First-principles data

* cubic diamond (C), Cu on a lattice site, charge +1, spin 1, about C3v symmetry, nucleus: Cu with 7 C at 1.79 to 2.48 Å, part of the defect and with the most spin: PBEsol on HSE06 geometries (remark: not checked against measurements) e²Qq/h for ⁶³Cu -82.7 MHz
* c-Si, Cu on a lattice site, charge -2, spin 1/2, about Cs symmetry, nucleus: Cu with 4 Si at 2.27 to 2.31 Å, part of the defect, 2.31 Å from the atom with the most spin: PBEsol on HSE06 geometries (remark: not checked against measurements) e²Qq/h for ⁶³Cu -39.5 MHz
* ZrHfO₄ (Pc), Cu incorporated on the Hf sublattice, polar orthorhombic phase, Hf and Zr in alternate (001) planes, charge -1, spin 1, about C1 symmetry, nucleus: Cu with 5 O at 1.93 to 2.09 Å, part of the defect and with the most spin: PBEsol on HSE06 geometries (remark: not checked against measurements) e²Qq/h for ⁶³Cu -13.2 MHz
* wurtzite ZnO (P6₃mc), vacancy on the O sublattice paired with Cu incorporated on the Zn sublattice, charge +2, spin 1/2, about Cs symmetry, nucleus: Cu with 3 O at 1.85 to 1.89 Å, part of the defect and with the most spin: DD-PBE0 on HSE06 geometries (remark: not checked against measurements) e²Qq/h for ⁶³Cu 40.0 MHz
* monoclinic ZrO₂, Cu incorporated on the Zr sublattice, charge +1, spin 1, about C1 symmetry, nucleus: Cu with 4 O at 1.80 to 1.84 Å, part of the defect, 1.84 Å from the atom with the most spin: DFT-HSE06 (remark: not checked against measurements; a lower, rearranged state exists) e²Qq/h for ⁶³Cu 96.9 MHz, ηQ 0.21
* alpha-quartz SiO2 (P3221), C on Si's site next to interstitial Cu, charge +2, spin 1/2, about C1 symmetry, nucleus: Cu with 3 O at 1.80 to 2.14 Å and 1 Si at 2.61 Å, part of the defect and with the most spin: r2SCAN on HSE06 geometries (remark: not checked against measurements) e²Qq/h for ⁶³Cu 45.4 MHz
* anatase TiO2 (I41/amd), Cu on Ti's site, charge 0, spin 3/2, about C2v symmetry, nucleus: Cu with 6 O at 1.96 to 2.02 Å, part of the defect and with the most spin: PBEsol on HSE06 geometries (remark: not checked against measurements; a lower, rearranged state exists) e²Qq/h for ⁶³Cu 2.78 MHz
* monoclinic Ga₂O₃, Cu incorporated on the Ga sublattice, charge -1, spin 1/2, on the Ga site with 6 O at a mean 2.00 Å, about C1 symmetry, nucleus: Cu with 6 O at 1.95 to 2.25 Å, part of the defect and with the most spin: DFT-HSE06 (remark: not checked against measurements) e²Qq/h for ⁶³Cu -137 MHz, ηQ 0.36
* bixbyite In2O3 (Ia-3), Cu on In's site, charge 0, spin 1, on the In site with 6 O at a mean 2.18 Å, about S6 symmetry, nucleus: Cu with 6 O at 2.05 to 2.06 Å, part of the defect and with the most spin: PBEsol on HSE06 geometries (remark: not checked against measurements) e²Qq/h for ⁶³Cu 3.63 MHz